Computed values

* bare Ta(110) surface, ordered monolayer of the phosphonic acid C12H11O3P (R-PO(OH)2 → RPO3H* + ½ H2, R = biphenyl-4-yl), packing density 3.72 molecules/nm², 2 per supercell: rev-vdW-DF2 (remark: not checked against measurements) reaction energy per molecule (from the uncoated surface and the gas, negative if favourable) -3.60 eV, reaction energy per area (from the uncoated surface and the gas, negative if favourable) -13.4 eV/nm², work function of the uncoated surface 4.99 eV